DFT results

## CdSc4Hf(AsO4)6 (Cm), (010) facet
r2SCAN results
ionisation energy: 7.87 eV

## MgBeGeO4 (Pnma), (010) facet
r2SCAN results
ionisation energy: 5.32 eV

## Ti2TaO2N3 (Cmcm), (010) facet
r2SCAN results
ionisation energy: 6.28 eV

## MoTe2 (P-62c), (0001) surface
r2SCAN+D4 results
ionisation energy: 5.04 eV
measured: MoTe2 (P63/mmc): ionisation energy 4.9 eV ((0001) face, photoemission)